DFT results

According to DFT (PBEsol), a Bi-on-Si substitution (site 1 of 2) in GeSi3O8 (Immm) (on 1 of 9 sublattice sites) has a calculated widest gap near the Fermi level of 0.963 eV and a calculated gap between filled and empty levels of 0.000 eV.
According to revPBE, PbSiC2 (P3m1) has a calculated widest gap near the Fermi level of 0.356 eV and a calculated gap between filled and empty levels of 0.356 eV.
According to HSE03, a neutral vacant Sn site (site 3 of 3) in Hf2ZrSn3N8 (P1) (supercell of 28 atoms) (remark: doubtful) has a calculated widest gap near the Fermi level of 0.588 eV.
According to DFT (PBEsol), a Cl-on-Se substitution in In2SeS2 (Cc) (12.5% Cl-doped) has a calculated widest gap near the Fermi level of 1.281 eV and a calculated gap between filled and empty levels of 0.000 eV.